DFT results

formula; symmetry; case; measured; theory; specific surface energy [J/m^2]
(310)-oriented Fe8Al surface; I4/mmm, #139; -; -; r2SCAN; 2.38
BaSn3S4; P21/c; (100) surface; -; r2SCAN+rVV10; 0.35
(100)-oriented In3Se4 surface; Fd-3m, #227; -; -; r2SCAN+rVV10; 0.35
Th2Cu2Sn; Cmmm; (041) surface; -; r2SCAN; 1.21
wurtzite ZnTe; P63mc; (21-30) surface; ZnTe (F-43m): surface energy = 0.56 J/m² ((110) face, fracture energy, fracture experiments); r2SCAN; 0.28
(211)-oriented In2GeS surface; I-42d, #122; -; -; r2SCAN+rVV10; 0.67
(21-32)-oriented LaMn2Ni3 surface; P6/mmm, #191; -; -; r2SCAN; 1.64
(120)-oriented Ca2InSbN4 surface; Pmn21, #31; -; -; r2SCAN; 0.99
(20-21)-oriented CoRu3 surface; P63/mmc, #194; treated as non-magnetic; -; LDA; 3.39
(10-1)-oriented Sc5O surface; C2/c, #15; -; -; r2SCAN; 1.23
Mg2SeS; P-4m2; (100) surface; -; r2SCAN; 0.60
(01-12)-oriented Sc2Cu17 surface; R-3m, #166; -; -; r2SCAN; 1.61
(111)-oriented Y4Ir7Ga6 surface; Im-3m, #229; -; -; r2SCAN; 1.58
TiCu3; Pmmn; (001) surface; -; r2SCAN; 1.93
(011)-oriented Hf2ZrAlN surface; Cmcm, #63; -; -; r2SCAN; 2.08
(210)-oriented LiSrAs surface; Pnma, #62; -; -; r2SCAN+rVV10; 0.83